Calculated properties

ωB97M-V//r2SCAN+rVV10 run on HfF4 surface with (100) orientation, reaction Hf* + 4 F* + 2 SiI4(g) → Hf vacancy + HfF2I2(g) + 2 SiFI3(g) at a top Hf atom (originally bonded to 6 F), 1.52 nm² cell (remark: r2SCAN+rVV10 missed its lab check on which materials etch) finished: overall reaction energy, normalised to the number of atoms removed = 3.20 eV
HSE06-D3(BJ)//r2SCAN+rVV10 run on fluorinated α-Al2O3(0001), with 10.2 F per nm², reaction Al* + 3 F* + 3 Hacac(g) → Al vacancy + Al(acac)3(g) + 3 HF(g) at a top Al atom (originally bonded to 3 F and 3 O), in a rebuilt form of the surface, 1.37 nm² cell (remark: r2SCAN+rVV10 missed its lab check on which materials etch; the starting site has a lower form; the surface has many rebuilt forms, and lower ones may exist) finished: overall reaction energy, normalised to the number of atoms removed = 3.36 eV
rev-vdW-DF2//r2SCAN+rVV10 run on F-covered monoclinic HfO2(-111), 18.3 F atoms/nm², reaction Hf* + 4 F* + CH3OH(g) → Hf vacancy + HfF3(OCH3)(g) + HF(g) at a top Hf atom (originally bonded to already come out onto the surface, 6.3 Å from its site, and has 6 F), in a rebuilt form of the surface, 1.31 nm² cell (remark: r2SCAN+rVV10 missed its lab check on which materials etch; the surface has many rebuilt forms, and lower ones may exist; the surface is metastable, as it has a lower form) finished: overall reaction energy, normalised to the number of atoms removed = 2.58 eV
RPBE//r2SCAN+rVV10 run on solid AlF3 [R-3c], etch reaction AlF3(s) + CH4(g) → AlF2(CH3)(g) + HF(g) (remark: only r2SCAN+rVV10 has a lab check's verdict) finished: overall reaction energy, normalised to the number of atoms removed = 3.44 eV
rev-vdW-DF2//r2SCAN+rVV10 run on (-111) surface of β-ZrF4, reaction Zr* + 4 F* + SiBr4(g) → Zr vacancy + ZrF3Br(g) + SiFBr3(g) at a top Zr atom (originally bonded to 6 F), 1.80 nm² cell (remark: r2SCAN+rVV10 missed its lab check on which materials etch) finished: overall reaction energy, normalised to the number of atoms removed = 1.77 eV